First-principles data

## a-InGaO (In:Ga = 1:2), O atom (bonded to 2 In and 1 Ga; 3.14 Å from the defect) at an O vacancy (charge 0; the missing O was bonded to 2 In and 1 Ga; nearest metals Ga at 1.4 Å, In at 2.1 Å, In at 2.5 Å, Ga at 2.9 Å and Ga at 3.3 Å)
HSE06 on r2SCAN geometries results
remark: such values missed their lab check; a learned potential made the glass
quadrupole coupling C_Q of ¹⁷O: 4.42 MHz

## GaN, (Sn_Ga–Fe_Ga) defect complex, charge +1, spin 5/2, about Cs symmetry, nucleus: N with 2 Ga at 1.96 Å, 1 Fe at 1.99 Å and 1 Sn at 2.04 Å, 1.99 Å from the atom with the most spin
PBEsol on HSE06 geometries results
isotropic ¹⁴N hyperfine coupling a: 4.92 MHz
axial ¹⁴N hyperfine coupling b (A∥ = a + 2b): 0.97 MHz
quadrupole coupling eQVzz/h of ¹⁴N: 1.10 MHz
net spin on the atom (in its Voronoi cell): 0.175 electrons

## baddeleyite-type HfO2, (Sc_Hf–La_Hf) defect complex, charge state -1, total spin 1/2, approximate point group C1
PBEsol on HSE06 geometries results
remark: this charge is never the stable one
net spin on all the Hf atoms: -0.01 electrons
net spin on all the La atoms: 0.03 electrons
net spin on all the O atoms: 0.99 electrons
net spin on all the Sc atoms: -0.01 electrons

## 3C-CSi, Ir_Si, total spin moment of 0 μB in the +1 charge state and 1 μB in the 0 charge state
r2SCAN + one-dimensional multiphonon theory with HSE06 coupling results
remark: near or past the s-wave limit, so it only shows fast capture; such values missed their lab check badly, and real capture can be far faster
direct multiphonon capture cross-section at 300 K (electron capture at charge +1): 2.5e-13 cm²

## a-GaZnO (Ga:Zn = 1:2), 10 O atoms (those within 4 Å of the defect) at an O vacancy (charge +2; the missing O was bonded to 2 Ga and 2 Zn; nearest metals Zn at 2.1 Å, Ga at 2.2 Å, Ga at 2.5 Å, Zn at 2.6 Å and Zn at 3.1 Å)
r2SCAN results
remark: not checked against measurements; a learned potential made the glass; includes a lasting rearrangement of the glass; without the cell's charged background, about 0.2 eV higher per unit of positive charge
mean initial-state O 1s binding-energy shift (relative to the same atoms without the defect): 0.14 eV

## reaction Ru(CO)2* → Ru(CO)* + CO* on Ru/Si-terminated CsCl-type RuSi(110) precovered with 8.2 SiCl per nm², slab area 0.97 × 10⁻¹⁴ cm² per cell
rev-vdW-DF2 results
remark: this method missed its lab check on clean surfaces' barriers; the surface itself rearranges; the layer rearranges into a higher form than its reference, and a lower one may exist; the layer has a lower arrangement that the search missed; the barrier may be too high, as the path starts above the reactants' lowest state; the search may have missed a lower arrangement of the layer; the layer is metastable; no saddle was found on the path
energy of the proposed path's top above the adsorbed reactant: 0.73 eV

## Al/Ru-terminated RuAl(110) with adsorbed C2H5
optB88-vdW//rev-vdW-DF2 results
remark: the same calculation in rev-vdW-DF2 missed its lab check
formation energy (against CH4(g) and H2(g)): 0.91 eV

## Re_6/ZrN(100) (clean surface), most stable configuration found, no reaction with the surface
r2SCAN+rVV10 results
remark: this method missed its lab check; the program warned about an electronic state
binding energy per atom against isolated adatoms (positive if bound): 1.68 eV
energy to detach one atom as an isolated adatom: 1.46 eV
energy per atom relative to the bulk metal: 2.07 eV
binding energy per atom against free atoms (positive if bound): 5.89 eV
energy to split into adsorbed clusters of 4 and 2 atoms: 2.59 eV
energy to split into adsorbed clusters of 3 and 3 atoms: 3.94 eV

## cubic Pt (space group Fm-3m), interstitial C at the 60° dislocation with Burgers vector b = 1/2⟨110⟩, b = 1/2⟨110⟩, ξ ∥ ⟨110⟩, (111) glide plane, defect repeated periodically every 8.3 Å along the line
r2SCAN on PBEsol geometries results
remark: this method missed its lab check in other metals
binding energy to the dislocation (positive if they attract): 1.07 eV

## N2H4(ads) → NH2NH(ads) + H(ads) on Mo(321) at a F precoverage of 10.8 nm⁻², slab area 1.11 × 10⁻¹⁴ cm² per cell
rev-vdW-DF2 results
remark: this method missed its lab check on clean surfaces' barriers; the layer rearranges into a higher form than its reference, and a lower one may exist
activation barrier from the adsorbed reactant: 0.82 eV

## dissociation of adsorbed SiClF into adsorbed SiF and Cl on the Co/Si-terminated CoSi2(110) surface
harmonic transition-state theory on r2SCAN+rVV10//rev-vdW-DF2 results
remark: the same calculation in rev-vdW-DF2 missed its lab check on barriers
log10 of the forward rate constant in s⁻¹ (200 °C): 9.3
log10 of the forward rate constant in s⁻¹ (300 °C): 9.9
log10 of the forward rate constant in s⁻¹ (400 °C): 10.3
log10 of the backward rate constant in s⁻¹ (300 °C, per site at unit coverages): 4.9

## reaction AlH(Cp)* → Al(Cp)* + H* on Al-terminated D023-ZrAl3(110)
harmonic transition-state theory on optB88-vdW//rev-vdW-DF2 results
remark: the same calculation in rev-vdW-DF2 missed its lab check on barriers
log10 of the forward rate constant in s⁻¹ (200 °C): 11.0
log10 of the forward rate constant in s⁻¹ (300 °C): 11.4
log10 of the forward rate constant in s⁻¹ (400 °C): 11.7
log10 of the backward rate constant in s⁻¹ (300 °C, per site at unit coverages): 12.1

## gaseous Co(acac)(C4H6), name: (acetylacetonato)(butadiene)cobalt
G0W0@ωB97X-D3(BJ)//ωB97X-D3(BJ) results
remark: not checked against measurements; spin-contaminated
binding energy of occupied level 25 (counted from the highest, with levels of like energy grouped): 14.4 eV
binding energy of occupied level 26 (counted from the highest, with levels of like energy grouped): 14.4 eV
binding energy of occupied level 27 (counted from the highest, with levels of like energy grouped): 14.9 eV
binding energy of occupied level 28 (counted from the highest, with levels of like energy grouped): 15.1 eV
binding energy of occupied level 29 (counted from the highest, with levels of like energy grouped): 15.2 eV
binding energy of occupied level 30 (counted from the highest, with levels of like energy grouped): 15.9 eV

## antiferroelectric O3PbZr, H_i
HSE06 results
remark: a lower state may be missing; the carriers may be the host's own; a further charge may be stable
highest stable charge: 1 e

## a-Hf2Si2O5N2, reaction Hf-O + H2 → Hf-H + H-O of one molecule with one Hf-O bond, at one 2.17 Å bond picked as typical, with the attacked Hf bonded to 6 O and 1 N, and the leaving O to 1 Si and 2 Hf at angles of 98° and 121° to the bond, in the product
r2SCAN+rVV10 results
remark: a learned potential made the glass; other bonds change too; the attacked bond doesn't fully break
Bader charge of the attacked Hf: 2.54 e
Bader charge of the leaving O: -1.47 e
Bader charge of the molecule's attacking H: -0.56 e
Bader charge of the transferred H: 0.65 e

## Ga substituting for Al near the interface of Al2O3 with the cation-terminated In0.5Ga0.5As(001) surface, 3.3 Å into the amorphous Al2O3 from interface 2, the lower cation-terminated (001) face of In0.5Ga0.5As against Al2O3, at a site bonded to 5 O
HSE06 results
remark: one site in one model
net spin moment (charge state 0): 0.00 μB
length of the Ga atom's shortest bond, to O (charge state 0): 1.786 Å
intrinsic atomic orbital (IAO) charge of the Ga atom (charge state 0): 1.13 e

## otherwise clean Si(001)-2×1 under +1.5% in-plane strain, reaction SiH2Cl* → SiHCl* + H* (decomposition of an adsorbed fragment; the group's H moves to a surface Si atom that is two bonds from its site) at the two atoms of one dimer (Si-SiH2Cl and Si-Cl), slab model with a 2.44 nm² lateral cell
r2SCAN+rVV10 results
remark: a bare dimer is flat rather than buckled in some state; on this stretched face a flat dimer may be lower; the reference surface relaxed to a lower form
H-Si distance at the transition state (a bond that the reaction forms): 1.62 Å
Si-H distance at the transition state (a bond that the reaction breaks): 2.00 Å
lower bound on the transition state's imaginary frequency: 755 cm-1

## bimolecular oxidative-addition reaction between Ru(CH2CHCH2)2(g) and SiH2Cl2(g) producing Ru(CH2CHCH2)2(SiH2Cl)Cl(g)
PBE0-D3(BJ)//ωB97X-D3(BJ) results
remark: the same calculation in ωB97M-V missed its lab check on activation energies
transition-state enthalpy at 298 K (relative to the separated reactants, singlet path, step 2 of 2): -57.3 kJ/mol

## gaseous TeH(tBu), name: (tert-butyl)hydridotellurium
binary-encounter-Bethe (BEB) theory on G0W0 levels//ωB97X-D3(BJ) results
remark: this method missed its lab check
peak total electron-impact ionization cross section: 17.9 Å²

## Ge(100)-(2×1):F with one F per dimer atom, etch step (*Ge)GeF3 + HCl(g) → *GeH + GeClF3(g) (HCl breaking the last Ge-Ge back bond; once the site has reacted with 2 F2), simulation box with 1.28 nm² in-plane area
HSE06-D3(BJ)//r2SCAN+rVV10 with a ωB97M-V cluster correction results
remark: not checked against measurements
adsorption energy before reaction (negative if bound): -0.34 eV

## elementary step *SiBr2 → *SiBr + *Br over Sc/Si-terminated ScSi(010) (lattice parameters ordered c < a < b)
harmonic transition-state theory on RPBE//rev-vdW-DF2 results
remark: no saddle was found on the path
log10 of the forward rate constant in s⁻¹ (200 °C): 13.0
log10 of the forward rate constant in s⁻¹ (300 °C): 13.1
log10 of the forward rate constant in s⁻¹ (400 °C): 13.1
log10 of the reaction probability per collision from the gas (300 °C): 0.0

## excess carbon atom in a-Ta75Si25, no ZPVE, mean of per-cell values
r2SCAN results
remark: not checked against measurements; for H in metallic glasses such barriers are mostly above the measured ones; a learned potential made the glass
activation energy of permeation (per atom, from diamond): 0.83 eV

## neutral hydrolysis of the Si–O bond in the Ti silicate model cluster SiF3-OTi(OH)3 in water, 3 additional explicit water molecules, pure water, associative mechanism
PBE0-D3(BJ)/SMD//B3LYP-D4 results
remark: this method missed its lab check; the vibrations don't confirm a saddle; the metal has fewer neighbors than in many solids, so may react far more easily than its film; the metal may hold too few waters; forms with a further bridge, which can be much lower, were left out
Gibbs energy barrier at 25 °C (largest rise from the reactants or any minimum reached first): 50.7 kJ/mol
log10 of the Eyring rate per bond in s⁻¹ (25 °C, in pure water): 3.9

## cubic Mo3Si (space group Pm-3n), S_i, most stable interstitial site, S with 1 Si + 4 Mo neighbours, Si host atoms relaxed away from ideal sites, relative to gas-phase S2
r2SCAN results
remark: not checked against measurements
solution energy (without zero-point energy): 5.06 eV
solution energy (with zero-point energy): 5.11 eV